formula, symmetry, system, functional, remark, result
GeSi₃, Pmc2₁, +2.25% shear strain between [001] and [100], MS2, -, energy relative to the unstrained cell 1.775 meV/atom; shear stress 1.183 GPa
CsO₃Cl, Pnma, +1.2% biaxial strain in the (001) plane, r²SCAN, doubtful, hole mass (harmonic mean over directions) 5.444 m_e
CSi3O8, P3, -, r²SCAN, -, hole mass (harmonic mean over directions) 1.725 m_e
Fe₃Ni₂, P4/mmm, -2.4% biaxial strain in the (001) plane, EAM (force field), -, volume 10 Å³/atom
wurtzite SnC, P6₃mc, -, GGA-PBEsol, -, electron effective mass 0.10 m_e
NaAgCl₂, P4/mmm, -, GGA-PBE, -, theoretical band gap 1.3 eV
Zr₃HfO₈, P4̄m2, +0.75% biaxial strain in the (001) plane, MACE-MPA-0 (machine-learned potential), -, lowest optical phonon at the zone centre (negative if imaginary) -40.30 cm⁻¹
Ba₂TiTaO₆, P4/mmm, -3% biaxial strain in the (001) plane, PBE+rVV10L, -, volume 13 Å³/atom